Calculated properties

When Al adatom on Ir(111) is calculated with rev-vdW-DF2, the d$_{min}$(Al–Ir), adsorbate Al to surface Ir is 2.45 angstrom. When Al(Me-amd)Cl adsorbed on Al/Ir-terminated IrAl(110) (Me-amd: N,N'-dimethylacetamidinate) is calculated with rev-vdW-DF2, the d$_{min}$(Al–Ir), adsorbate Al to surface Ir is 2.46 angstrom, the shortest aluminum-aluminum bond from adsorbate to surface is 2.69 angstrom, the d$_{min}$(N–Ir), adsorbate N to surface Ir is 2.17 angstrom, the d$_{min}$(N–Al), adsorbate N to surface Al is 2.06 angstrom, the maximum C–N bond distance in the adsorbate is 1.50 angstrom and the C–C bond length in the adsorbate is 1.51 angstrom.